DFT results

Al2Ge2O7 (C2/c) was studied in r2SCAN, where its bulk modulus equals 121 GPa.
Al13Mn2 (P-1) was studied in r2SCAN, where its density equals 3.27 g/cm³, its energy above competing phases equals 62 meV/atom, its cohesive energy equals 3.61 eV/atom and its states at Fermi level equals 0.37 per eV per atom.
Within RPBE, the (001) surface plane of InNi2Th (Pmma) is found to have an adsorption energy of H by RPBE of -0.31 eV, an adsorption energy of OH by RPBE of -1.27 eV and an adsorption energy of H less that of OH by RPBE of 0.97 eV.
Within HSE06, Cl8HgK6 (Fm-3m) is found to have a calculated least direct gap of 4.17 eV.
Within r2SCAN, the (010) surface plane of AgCuSiTe4Zn (Pc) is found to have a surface energy of 0.20 J/m².
F48Ge7Pb8V (P-1) was studied in r2SCAN, where its Debye mean of the sound speeds equals 1.52 km/s, its highest sound speed in any direction equals 3.83 km/s, its lowest sound speed in any direction equals 0.84 km/s, its acoustic impedance of a polycrystal equals 14.6 MRayl and its least lattice thermal conductivity at 300 K by Cahill's model equals 0.52 W/(m K).
Within the study of doping limits (r2SCAN, against HSE06's band edges), clinopyroxene MgGeO3 (C2/c) is found to have a n-type doping limit below the conduction-band bottom of -0.20 eV and a p-type doping limit above the valence-band top of 1.37 eV.
Ba3NaO6Sb (R-3c) was studied in the study of doping limits (r2SCAN, against HSE06's band edges), where its p-type doping limit above the valence-band top equals 0.71 eV.
Within r2SCAN, monazite-type CaO4S is found to have a density of 3.17 g/cm³, an energy above competing phases of 14 meV/atom and a cohesive energy of 5.11 eV/atom. In experiments on CaO4S (Cmcm), the cohesive energy is 2887.8 kJ/mol (298.15 K, enthalpy of atomisation at 298 K). In experiments on CaO4S (orthorhombic, Cmcm), the density is 2.96 g/cm³ (298 K).
Within r2SCAN+rVV10, Ca4In2O (I4_1/amd) is found to have a bulk modulus of 50 GPa.
Within HSE06, orthorhombic SSn (Pnma) is found to have a calculated least direct gap of 1.48 eV. In the lab, it shows a smallest direct gap of 1.3 eV (orthorhombic, bulk).
Within the study of adsorption in HSE06 (starting from r2SCAN's structures), the (001) surface plane of InNaSb (C2/m) (remark: at this coverage) is found to have an adsorption energy of H by HSE06 of 1.256 eV and an adsorption energy of H less that of CO by HSE06 of 1.39 eV.
Within HSE06, Na2O8Se2Sn (R-3m) is found to have a calculated band gap of 3.98 eV.
Within r2SCAN, Gd3In3Pd2 (P-62m) is found to have a shear modulus of 32 GPa and a Young's modulus of 84 GPa.
BKS3Tl2 (P2_1/m) was studied in r2SCAN+rVV10, where its magnetic moment equals 0.00 μB per atom.
Ba2HoCu2CoO7 (Pmc21) was studied in r2SCAN+U (remark: 4f moments left out), where its largest atomic moment equals 2.74 μB, its magnetisation equals 0.00 T and its lead of parallel spins over the best other order equals -36.7 meV per magnetic atom.